ScGe2BiTe5 (#160) / r2SCAN+rVV10 / a 4.179 Å / lattice parameter c 54.29 Å